Calculated properties

According to PBEsol on r²SCAN+rVV10 geometries, a parallel-plate capacitor of wurtzite-type Al0.67Sc0.33N(0001) with both Pt(111) plates grounded (8 cation planes thick, ordered alloy with zigzag chains of the rarer cation, fcc Pt strained to fit the film, abrupt single-domain model, polarized from bottom to top, with one added H atom in the layer of cation plane 6 from the bottom, one per 55 Å², neutral cell) (remark: not checked against measurements) has a hydrogen insertion energy referenced to H2 at 0 K, uncorrected of 0.29 eV.